Computed values

1. rhombohedral MgCdTe₂ [R3m]: HSE06@PBE computed band gap 2.10 eV
2. trigonal AlIn₂N₃ [P3̄m1], +4.5% shear strain between [0001] and [11-20]: PBEsol mean distance to the nearest neighbour 2.164 Å, shortest distance from N to its first shell of neighbours 2.091 Å, longest distance from N to its first shell of neighbours 2.360 Å
3. tetragonal platinum(II) sulfide, +1.5% uniaxial strain along [001]: r2SCAN mean transverse strain -0.695 %
4. trigonal CuAl [P3m1]: PBEsol (remark: doubtful) mean Fermi velocity 7.262 10⁵ m/s